Task: estimate the r²SCAN result for a Li_Zn center in IGZO (InGaZnO₄) (space group P2/m, monoclinic) (cation-ordered cell, M = 1 μB at charge 0, M = 0 μB at charge -1) (remark: depends on the cell's size; such energies were too low in their lab check).
Answer: vertical emission energy if radiative (electron capture at charge 0) 1.39 eV and vertical photoionization energy (hole release from charge 0) 0.40 eV

Task: estimate the r²SCAN result for an O atom (bonded to 2 In and 1 Zn; 3.04 Å from the defect) at an O vacancy (charge 0; the missing O was bonded to 1 Ga and 3 Zn; nearest metals Zn at 1.5 Å, Zn at 1.6 Å, Zn at 1.6 Å, Ga at 2.7 Å and In at 3.5 Å) in a-In–Ga–Zn–O with cation ratio In:Ga:Zn = 1:2:1 (remark: not checked against measurements; a learned potential made the glass; with the core hole its sign may differ).
Answer: initial-state O 1s binding-energy shift (relative to its element's mean in the defect-free film) -0.12 eV and initial-state O 1s binding-energy shift (relative to the same atom without the defect) -0.08 eV

Q: What does PBE0-D3(BJ) give for the gas-phase reaction InH2(iBu) → InH3 + Me2C=CH2?
A: The magnitude of the transition state's imaginary frequency is 851 cm-1, the C-H distance in the transition state (breaking bond) is 1.687 Å, the In-C distance in the transition state (breaking bond) is 2.337 Å and the In-H distance in the transition state (forming bond) is 1.854 Å.

Task: estimate the HSE result for oxygen vacancy with incorporated nitrogen near the interface between amorphous HfO₂ and the amorphous InGa₃Zn₂O₈ beneath it (distance from interface 2 into the amorphous HfO₂: 0.1 Å) (remark: one site in one model; a metastable level; the glass itself may hold the carrier; includes a wider rearrangement of the stack; this method missed its lab check).
Answer: transition level above valence band of amorphous InGa3Zn2O8 (+3/+2) 1.98 eV and transition level above valence band of amorphous InGa3Zn2O8 (+2/+1) 1.91 eV

Q: What does ωB97M-V//ωB97X-D3(BJ) give for the gas-phase dissociation InHEt⁻ → InEt + H⁻ (remark: not checked against measurements)?
A: The dissociation energy at 0 K is 2.00 eV.

Task: estimate the ωB97M-V/SMD//B3LYP-D4 result for hydrolytic cleavage of the silicon–oxygen bond of the SiO₂ model compound Si(OH)₃-OSi(OH)₃ by H₃O⁺ in aqueous acid (explicit solvation by 4 further H2O, 1 mol dm⁻³ etchant, by an associative mechanism) (remark: this method missed its lab check; a structure keeps a stray imaginary mode; probably too high, as the hydronium must stay beside the bond).
Answer: electronic energy of the third transition state relative to the separated reactants (H transfer) 11.2 kJ/mol

Task: estimate the ωB97M-V/C-PCM//B3LYP-D4 result for Si-Cl bond breaking in SiCl₂(OH)-Cl (etch species: OH⁻, solvent: water) (explicit solvation by 3 further H2O, 1 mol dm⁻³ etchant, direct mechanism involving no adduct, as an alternative to the lowest route found) (remark: this method missed its lab check).
Answer: Gibbs energy barrier at 25 °C (largest rise from the reactants or any minimum reached first) 61.1 kJ/mol

Q: What does HSE06-D3(BJ)//r2SCAN+rVV10 give for bis(ethylbenzene)molybdenum adsorbed on a full inhibitor layer of aniline (bound by aniline + OH* → C6H6N* + H2O; 4.5 per nm²), less one molecule per cell, on a-Al₂O₃ with an OH site density of 7.2 sites/nm² (1.11 nm² supercell) (remark: not checked against measurements; one patch of a glass that a learned potential made; the slab has a lower form)?
A: The molecular adsorption energy (negative if bound) is -0.97 eV.

Task: estimate the B3LYP-D4/C-PCM result for the second intermediate in the aqueous cleavage of the Si-Si bond of SiH2(OH)-SiF3 (a cluster model of silicon) by water (3 further explicit waters, in pure water, associative path; at this point: adduct).
Answer: Si-Si distance (bond to the leaving group) 2.587 Å

Task: estimate the HSE06 on r2SCAN geometries result for a Zn atom (neighbours O at 1.95, 1.96, 1.97 and 2.08 Å; nearest metal Ga at 3.09 Å; 4.89 Å from the defect) at an O vacancy (charge +1; the missing O was bonded to 1 Ga and 3 Zn; nearest metals Ga at 1.8 Å, Zn at 2.1 Å, Zn at 2.7 Å, Ga at 2.8 Å and Zn at 3.1 Å) in amorphous GaZnO_x (Ga/Zn = 1/1) (remark: a learned potential made the glass; this form is never the stable one in HSE06).
Answer: net s spin on the atom (in its PAW sphere) 0.003 electrons, net p spin on the atom (in its PAW sphere) 0.002 electrons and net d spin on the atom (in its PAW sphere) 0.002 electrons

Q: What does rev-vdW-DF2 with HSE06 band edges give for O on Se's site in 2H-MoSe2 (space group P63/mmc) (with the pure elements as reservoirs) (remark: not checked against measurements)?
A: The formation energy with Fermi level in mid gap is -1.44 eV and the most stable charge with Fermi level in mid gap is 0.00 e.

Task: estimate the RPBE-D3//r2SCAN+rVV10 result for BCl₃ adsorbate on the (101) surface of α-cristobalite SiO₂ bearing 2.4 Me3SiO– and 2.4 OH groups per nm² (coverage 0.61 per nm², reacted: split into BCH3Cl2 (with CH3 from the surface, unbound) and Cl (on Si), 1 B-Cl bond opened) (remark: not checked against measurements; one of several forms of this termination; other products may be lower).
Answer: reactive adsorption energy from the gas (negative if exothermic) -0.97 eV

Q: What does HSE06 on r2SCAN geometries give for a recoiling O atom in hafnia (HfO₂) (monoclinic baddeleyite, a < b < c, β = 99°, PKA coordinated by 4 Hf, 192-atom supercell at 0 K, recoil direction about 3° from [010] and 48° from the direction to a bonded neighbor, impact parameter 0.4 Å to the O atom 2.7 Å ahead, single trajectory at a PKA energy of 24.8 eV) (remark: not checked against measurements)?
A: The energy stored in the relaxed damage is 5.08 eV.

Task: estimate the rev-vdW-DF2 on r2SCAN+rVV10 geometries result for the reaction Si-O + H2O → Si-OH + H-O of one molecule with one Si-O bond in amorphous-phase HfSiO₄ (one site chosen for a low-lying TS, bond length 1.65 Å, attacked Si neighbors: 4 O, leaving O neighbors: 1 Si + 2 Hf, angles to the bond: 102°, 127°) (remark: not checked against measurements; a learned potential made the glass; other bonds change too; the search is unsure in glasses with a metal).
Answer: energy of the molecule beside the bond before it reacts (relative to the free gas and the empty glass) -0.58 eV

Q: What does optB88-vdW//rev-vdW-DF2 give for CHNH(ads) on RhAl(110) with Al/Rh termination (remark: the same calculation in rev-vdW-DF2 missed its lab check)?
A: The formation energy (against CH4(g), NH3(g) and H2(g)) is 1.28 eV.

Task: estimate the ωB97M-V//r2SCAN+rVV10 result for the reaction GaCl2* + F* → Ga vacancy + GaFCl2(g) at a top Ga atom (originally bonded to 3 F and 2 O) on fluorine-passivated β-Ga₂O₃(010) with 11.6 fluorine atoms per nm² (1.37 nm² surface cell) (remark: not checked against measurements; a state may be metastable; the surface is metastable, as it has a lower form).
Answer: desorption energy of the etch product 4.49 eV

Q: What does ωB97X-D3(BJ) give for gaseous ScOBr⁻ (doublet, anion of: bromooxoscandium)?
A: The harmonic wavenumber (mode 1 of 3 in ascending order) is 139 cm-1, the harmonic wavenumber (mode 2 of 3 in ascending order) is 260 cm-1 and the harmonic wavenumber (mode 3 of 3 in ascending order) is 946 cm-1.

Task: estimate the r²SCAN result for interstitial O in a stack of orthorhombic Hf0.5Zr0.5O2 between W(001) electrodes (1.9 Å from the electrode's outer plane at interface 1, 7.5×10¹³ per cm²) (remark: one site in one model; only its sign was checked against measurements).
Answer: shift of the electron barrier (positive if the effective work function rises) -0.04 eV

Task: estimate the r²SCAN result for an O atom (bonded to 3 Ga; 3.67 Å from the defect) at an O vacancy holding one H (charge -1; as H on metal; the missing O was bonded to 3 Ga; nearest metals Ga at 1.8 Å, Ga at 1.9 Å, Ga at 2.2 Å, Ga at 3.3 Å and Ga at 3.9 Å) in amorphous InGaO_x (In/Ga = 1/5) (remark: not checked against measurements; a learned potential made the glass; metals trap two of the electrons, and in HSE06 such forms are almost never as stable as charge +1; without the cell's charged background, about 0.2 eV higher per unit of positive charge; with the core hole its sign may differ).
Answer: initial-state O 1s binding-energy shift (relative to its element's mean in the defect-free film) 0.98 eV and initial-state O 1s binding-energy shift (relative to the same atom without the defect) -0.03 eV

Q: What does ωB97M(2)//PBE0-D3(BJ) give for the gas-phase reaction SnCl3 → SnCl2 + Cl?
A: The bond dissociation enthalpy at 298 K is 176.7 kJ/mol.

Task: estimate the r2SCAN+rVV10//rev-vdW-DF2 result for an adlayer of atomic Ru on Ru/Si-terminated CsCl-type RuSi(110) (surface cell area 0.97 nm²) (remark: not checked against measurements).
Answer: mean formation energy per adsorbate (1.0 per nm², against Ru(s)) 1.65 eV

Q: What does r2SCAN+rVV10 give for the reaction [C6H5N]H* + TaCl5 → [C6H5N]TaCl4* + HCl at a full inhibitor layer of aniline (bound by aniline → C6H6N* + ½ H2; 2.6 per nm²) on bare Mo(110) (1.54 nm² cell) (remark: not checked against measurements)?
A: The transition-state energy (relative to the separated reactants) is 0.16 eV, the activation barrier (from the adsorbed state) is 1.25 eV, the reaction energy (from the separated reactants to the adsorbed products) is -0.43 eV and the reaction energy (from the separated reactants to the separated products) is 0.11 eV.

Q: What does ωB97M-V//r2SCAN+rVV10 give for the reaction Ru(tmm)(CO)3 → Ru(tmm)(CO)2* + CO (Ru(tmm)(CO)3 = tricarbonyl(trimethylenemethane)ruthenium) at a full inhibitor layer of butylphosphonic acid (bound by BuPO3H2 + OH* → PC4H10O3* + H2O; 4.5 per nm²) on hydroxylated ZrO₂(-111) in the monoclinic phase, with 4.5 bridging OH/nm² (1.33 nm² supercell) (remark: not checked against measurements; a surface atom is drawn up, over an unknown barrier; from a constrained structure, not a true saddle; the reference layer relaxed to a lower form)?
A: The transition-state energy (relative to the separated reactants) is 7.72 eV, the activation barrier (from the adsorbed state) is 8.41 eV and the shift of the transition-state energy by the inhibitor (inhibited less uninhibited surface, each at its best site) is 7.03 eV.

Task: estimate the HSE06 (relaxed in HSE06) result for H interstitial in 1:1:4 (In:Ga:Zn) amorphous In-Ga-Zn oxide (E_F at CBM, ½H₂ as reference state, 156-atom structure no. 2) (remark: a learned potential made the glass; not checked against measurements).
Answer: formation energy at the most stable site (charge +1) -1.29 eV and formation energy at the most stable site (charge -1, counting only the hydride at -1) 0.73 eV

Task: estimate the ωB97M-V//ωB97X-D3(BJ) result for the gas-phase reaction e + FeCl₂(CO)₄ → CO⁺ + FeCl₂(CO)₃ + 2e (remark: not checked against measurements; a ground state's spin is unsure).
Answer: thermochemical threshold energy at 0 K 14.69 eV

Q: What does r2SCAN+rVV10//rev-vdW-DF2 give for scission of surface-bound Si(CH₃)₂ into surface-bound SiCH₃ and CH₃ on Ru(0001) (remark: not checked against measurements)?
A: The reaction energy (each species adsorbed separately) is -0.61 eV.

Task: estimate the r2SCAN with semicore states result for an O atom (bonded to 1 In, 1 Ga and 1 Zn at 1.86 to 2.11 Å) in a-In–Ga–Zn–O with cation ratio In:Ga:Zn = 2:2:1 (pristine structure from quench run 2) (remark: such values missed their lab check; a learned potential made the glass).
Answer: quadrupole coupling C_Q of ¹⁷O 4.81 MHz

Task: estimate the r2SCAN-D4/SMD//B3LYP-D4 result for Si–O bond cleavage in Si(CH₃)₃-OSi(OH)₃ (silylated oxide or low-k film cluster model) by OH⁻ in aqueous solution (explicit solvation by 3 further H2O, 1 mol dm⁻³ etchant, by an associative mechanism) (remark: this method missed its lab check).
Answer: Gibbs energy of the reactant complex relative to the separated reactants (25 °C) -16.2 kJ/mol, Gibbs energy of the first transition state relative to the separated reactants (Si-O forms, 25 °C) 70.5 kJ/mol, Gibbs energy of the intermediate relative to the separated reactants (adduct, 25 °C) 64.3 kJ/mol, Gibbs energy of the second transition state relative to the separated reactants (Si-O breaks, 25 °C) 71.6 kJ/mol and Gibbs energy of the product complex relative to the separated reactants (25 °C) -4.0 kJ/mol

Task: estimate the ωB97M-V//ωB97X-D3(BJ) result for the gas-phase dissociative electron attachment e⁻ + Si(OH)2(OMe)2 → Si(OH)(OMe)2⁻ + OH (remark: not checked against measurements).
Answer: thermochemical threshold energy at 0 K 4.40 eV

Task: estimate the HSE result for a nearest-neighbor As_Si–Cᵢ pair in diamond cubic silicon (space group Fd-3m, cubic) (spin-polarized, total moment 1 μB at charge state 0 and 0 μB at charge state -1) (remark: it has rearranged away from the named sites; such values missed their lab check).
Answer: emission width at 0 K (electron capture at charge 0) 0.13 eV and emission width at 0 K (hole capture at charge -1) 0.13 eV

Task: estimate the HSE06-D3(BJ)//r2SCAN+rVV10 with a ωB97M-V cluster correction result for the etch step (*N)2(*NH)SiF + HF(g) → (*N)2SiF2···*NH2 (HF adding across the Si-N back bond (to *NH); biaxially strained by -4%) on (0001)-oriented β-Si₃N₄ covered by NH₂ and NH species at respective areal densities of 6.0 and 6.0 per nm² (1.38 nm² surface cell) (remark: not checked against measurements).
Answer: adsorption energy before reaction (negative if bound) -0.45 eV and reaction energy (from the separated reactants to the product) 0.34 eV

Q: What does LAK on r2SCAN geometries give for a Zn atom (bonded to 4 O; 3.02 Å from the defect) at an O vacancy (charge 0; the missing O was bonded to 4 Zn; nearest metals Zn at 1.7 Å, Zn at 1.9 Å, Zn at 2.1 Å, Zn at 2.8 Å and Zn at 2.9 Å) in amorphous InZnO_x (In/Zn = 1/5) (remark: such values missed their lab check; a learned potential made the glass; it may ionize in a larger cell)?
A: The quadrupole coupling C_Q of ⁶⁷Zn is 12.5 MHz.